Simulation summary

r2SCAN on HSE06 geometries gives the Os(Ga) defect in GaN (charge +3, spin 1, about C3v symmetry, nucleus: Ga with 4 N at 1.91 to 2.09 Å, 3.24 Å from the atom with the most spin, mean of 3 alike) an e²qQ/h for ⁶⁹Ga of 45.2 MHz and a spin density integrated over the atom's Voronoi cell of 0.015 electrons.
hybrid DFT (HSE06) predicts that the Li(i)–Zn(Ga) center in β-Ga2O3 (charge +2, spin 1, on the Ga site with 4 O at a mean 1.84 Å, about Cs symmetry, nucleus: Ga with 4 O at 1.82 to 1.89 Å, 1.89 Å from the atom with the most spin, mean of 2 alike) has an e²qQ/h for ⁶⁹Ga of 25.0 MHz, a η_EFG of 0.67, a spin density integrated over the atom's Voronoi cell of -0.006 electrons, an integrated s spin density inside the atomic PAW sphere of -0.004 electrons, an integrated p spin density inside the atomic PAW sphere of -0.009 electrons and a d-orbital spin population in the atom's PAW sphere of 0.005 electrons.